1. w-AlN, C-for-N substitution complexed with a B-for-Al substitution, charge +2, spin 1/2, about Cs symmetry, nucleus: N with 1 B at 1.51 Å and 3 Al at 1.92 to 2.00 Å, 2.57 Å from the atom with the most spin, mean of 2 alike: PBEsol on HSE06 geometries (remark: the sign means little, as η is near 1) ¹⁴N nuclear quadrupole coupling constant -1.14 MHz